Computed values

Crystal, Space group, Functional, E_f [eV/atom], measured
Gd₂Cu₄Ga₅P₉, R3m, r2SCAN, -0.60, -
ordered Hf₀.₂Ti₀.₈In, P4/m, PBEsol, -0.21, -
PdAsS, C2/c, r²SCAN+rVV10, -0.38, -
BaYCuSe3, P21/m, HSEsol, -1.83, -
Li12C2O5, Pmmm, r2SCAN, -1.49, -
ordered Li₂PdSn₀.₅Si₀.₅, P4̄m2, r2SCAN, -0.56, -
CrB₃S₆, R3̄, r2SCAN, -0.53, -
Ca2La3Mn3O12, P1, r²SCAN+U, -2.97, -
Cs₂RuH₆Te, P3̄m1, r2SCAN, -0.14, -
Sn₂O₂F₉, Immm, PBE, -1.85, -
Rb₂AgAs₇, R3, HSEsol, -0.22, -
CrBN₂, R3̄m, r2SCAN, -0.79, -
K₂IrH₆, Fm3̄m, r2SCAN, -0.23, -
TiTaO4, C2/m, r²SCANh, -3.14, -
LiInSnF₆, R3, r2SCAN, -2.69, -
Cu2MnO4, P21, r2SCAN, -1.25, -
LiMn₆Zn₂Ge₄, Amm2, r2SCAN, -0.09, -
GeSbAsTe, R3m, vdW-DF3-opt2, -0.04, -
RbLi2YF6, Pmn21, r2SCAN, -3.59, -
Ni6AlTe2, I4mm, r2SCAN, -0.26, -
CsCl-type LiPd, Pm3̄m, r2SCAN, -0.39, -
AgBI₄, I222, r²SCAN+rVV10, -0.09, -
CaRhAs, I41md, r2SCAN, -0.98, -
CsNO₂, Cm, r²SCAN+rVV10, -1.02, CsNO2 (Pm-3m): formation enthalpy = -0.921 eV/atom (298 K)